crystal	symmetry	case	method	result
Cu5Si	Cm	neutral Cu vacancy (site 1 of 5), 36-atom cell	DFT (r2SCAN)	average outward movement of the atoms coordinating the defect site -0.034 angstrom; greatest distance moved by any host atom 0.068 angstrom
TiPd	-	(010)-oriented film, ~11 Å thick, indexed on the ordered crystal's axes, outermost Pd replaced by Au	DFT (r2SCAN)	D(E) averaged from about 0.2 eV below to about 0.2 eV above E$_{F}$ 1.180 states/eV per atom